Computed values

We ran r²SCAN with HSE06 band edges on a rhodium substitutional on zirconium (Rh_Zr) in monoclinic ZrO₂ in P2₁/c (remark: such peaks were too low in GaN) and found that its peak emission energy Eem for electron capture at charge 0 (if radiative) is 2.48 eV.
We ran r²SCAN with HSE06 band edges on an iron substitutional on carbon (Fe_C) in 3C-SiC (remark: such peaks were too low in GaN; this method missed its lab check on levels) and found that its peak emission energy Eem for electron capture at charge +2 (if radiative) is 0.67 eV.
We ran r²SCAN with HSE06 band edges on a sulfur substitutional on oxygen (S_O) in rutile GeO₂ in P4₂/mnm (remark: such peaks were too low in GaN) and found that its peak emission energy Eem for electron capture at charge +1 (if radiative) is 1.37 eV.
When a cerium substitutional on aluminum (Ce_Al) in corundum (Al₂O₃) is calculated with r²SCAN with HSE06 band edges (remark: such peaks were too low in GaN; not checked against measurements), the PL peak position for radiative hole capture by the 0 charge state is 3.24 eV.
When a manganese substitutional on silicon (Mn_Si) in alpha-Si₃N₄ (Wyckoff 6c, CN = 4 (N), d_avg = 1.74 Å) is calculated with r²SCAN with HSE06 band edges (remark: such peaks were too low in GaN; this method missed its lab check on levels), the PL peak position for radiative hole capture by the -2 charge state is 2.90 eV.
We ran r²SCAN with HSE06 band edges on Re incorporated on the Sn sublattice in rutile O2Sn (remark: such peaks were too low in GaN) and found that its PL peak position for radiative hole capture by the +1 charge state is 1.13 eV.
When a copper substitutional on titanium (Cu_Ti) in rutile TiO₂ is calculated with r²SCAN with HSE06 band edges (remark: such peaks were too low in GaN; this method missed its lab check on levels), the peak emission energy Eem for electron capture at charge -1 (if radiative) is 1.35 eV.
When Sb on Cu's site in Cu2O in Pn-3m is calculated with r²SCAN with HSE06 band edges (remark: such peaks were too low in GaN), the PL peak position for radiative hole capture by the 0 charge state is 0.98 eV.
When a bismuth substitutional on lanthanum (Bi_La) in cubic La₂O₃ (lattice site of multiplicity 8 and Wyckoff letter a, bonded to 6 O, bond lengths averaging 2.45 Å) is calculated with r²SCAN with HSE06 band edges (remark: such peaks were too low in GaN), the peak emission energy Eem for electron capture at charge +2 (if radiative) is 2.06 eV.
When a tin substitutional on bismuth (Sn_Bi) in Aurivillius-phase SrBi₂Ta₂O₉ in Cmc2₁ is calculated with r²SCAN with HSE06 band edges (remark: such peaks were too low in GaN; this method missed its lab check on levels), the PL peak position for radiative hole capture by the -1 charge state is 1.05 eV.
We ran r²SCAN with HSE06 band edges on a ruthenium substitutional on aluminum (Ru_Al) in yttrium aluminum garnet (Y₃Al₅O₁₂) (lattice site of multiplicity 16 and Wyckoff letter a, bonded to 6 O, bond lengths averaging 1.92 Å) (remark: such peaks were too low in GaN) and found that its PL peak position for radiative hole capture by the 0 charge state is 2.22 eV.
When a palladium substitutional on silicon (Pd_Si) in α-quartz SiO₂ in P3₂21 is calculated with r²SCAN with HSE06 band edges (remark: such peaks were too low in GaN), the peak emission energy Eem for electron capture at charge 0 (if radiative) is 3.71 eV.
We ran r²SCAN with HSE06 band edges + a polaron self-interaction correction on a sodium substitutional on silicon (Na_Si) in Si₂ON₂ in Cmc2₁ (remark: an unsure finite-size correction; such peaks were too low in GaN) and found that its peak emission energy Eem for electron capture at charge -2 (if radiative) is 2.10 eV.
We ran r²SCAN with HSE06 band edges on a tantalum substitutional on aluminum (Ta_Al) in CuAu-I GaAlAs₂ (atomically ordered alloy) (remark: such peaks were too low in GaN) and found that its peak emission energy Eem for electron capture at charge +1 (if radiative) is 0.91 eV.
When a chlorine interstitial (Clᵢ) in hexagonal BN is calculated with r²SCAN+rVV10 with HSE06 band edges (remark: a lower state may be missing; such peaks were too low in GaN), the peak emission energy Eem for electron capture at charge 0 (if radiative) is 2.68 eV.
We ran r²SCAN+rVV10 with HSE06 band edges on a phosphorus substitutional on selenium (P_Se) in cristobalite-like GeSe₂ in I4̄2d (remark: such peaks were too low in GaN; this method missed its lab check on levels) and found that its peak emission energy Eem for electron capture at charge 0 (if radiative) is 0.96 eV.
When interstitial Ti in 2H-MoS2 in P63/mmc is calculated with r²SCAN+rVV10 with HSE06 band edges (remark: a lower state may be missing; such peaks were too low in GaN), the PL peak position for radiative hole capture by the +1 charge state is 1.10 eV.
When a copper substitutional on magnesium (Cu_Mg) in normal spinel MgAl₂O₄ is calculated with r²SCAN with HSE06 band edges (remark: such peaks were too low in GaN; this method missed its lab check on levels), the PL peak position for radiative hole capture by the -1 charge state is 3.13 eV.
When a substitutional molybdenum dopant (Mo_C) in cubic diamond (C) is calculated with r²SCAN with HSE06 band edges (remark: not converged with the cell's size; such peaks were too low in GaN), the PL peak position for radiative hole capture by the -1 charge state is 4.05 eV.
When a nickel substitutional on aluminum (Ni_Al) in zinc-blende AlP is calculated with r²SCAN with HSE06 band edges (remark: such peaks were too low in GaN; this method missed its lab check on levels), the PL peak position for radiative hole capture by the -1 charge state is 0.95 eV.
When In on Nb's site in ferroelectric LiNbO3 in R3c is calculated with r²SCAN with HSE06 band edges + a polaron self-interaction correction (remark: such peaks were too low in GaN), the peak emission energy Eem for electron capture at charge -1 (if radiative) is 2.27 eV.
We ran r²SCAN+rVV10 with HSE06 band edges on a nitrogen interstitial (Nᵢ) in AlSb (remark: a lower state may be missing; such peaks were too low in GaN) and found that its peak emission energy Eem for electron capture at charge 0 (if radiative) is 0.62 eV.
When an arsenic substitutional on oxygen (As_O) in α-Ga₂O₃ in R3̄c is calculated with r²SCAN with HSE06 band edges (remark: such peaks were too low in GaN; this method missed its lab check on levels), the PL peak position for radiative hole capture by the -1 charge state is 2.44 eV.
When Au on Al's site in zinc-blende AlAs in F-43m is calculated with r²SCAN with HSE06 band edges (remark: such peaks were too low in GaN), the peak emission energy Eem for electron capture at charge 0 (if radiative) is 0.97 eV.